* amorphous SiO2 with 2.1 OSiMe3 and 2.1 OH per nm², recoil ejection of OH from the surface, kick along the outward normal to the group OH as a whole, which has 1 O-Si bond to the surface and whose O lies 4.09 Å below the highest atom, 1.45 nm² cell at 0 K, one trajectory after a recoil of 8.33 eV: r²SCAN molecular dynamics (remark: may be off, as the trajectory didn't conserve energy well; a learned potential made the glass) maximum slab-atom displacement d_max as the OH clears the surface 3.06 Å